Computed values

- Y4N2Te3 in C2/m: HSE06 calculated band gap 1.58 eV
- Ba3Ag8 in Immm: r2SCAN calculated band gap 0.00 eV
- InVI3 in Cmcm: HSE06 calculated band gap 2.61 eV
- Cu2RhSiSe4 in I-42m: HSE06 calculated band gap 0.84 eV
- AgBS2 in I-42d: HSE06 calculated band gap 2.97 eV
- K4Ba4Bi4HfSn3O24 in Fmmm: HSE06 calculated band gap 0.73 eV
- chalcopyrite CuGaSe2 in I-42d: HSE06 calculated band gap 1.35 eV; vs experimental value: band gap = 1.68 eV (chalcopyrite, 300 K)
- Sr4PtO6 in R-3c: HSE06 calculated band gap 3.96 eV
- Bi4Ge5O14(BO3)F in P1: r2SCANh calculated band gap 4.69 eV
- K2WO(O2)F4 in Cmc2_1: r2SCAN+rVV10 calculated band gap 3.90 eV
- Zn16Sn15TeO48 in R3: r2SCANh calculated band gap 2.06 eV
- PbZn8Sn3O16 in P2: HSE06 calculated band gap 2.80 eV